Q: What does r2SCAN give for BiLuS<sub>3</sub> (space group Pnma)?
A: The formation energy is -1.35 eV/atom.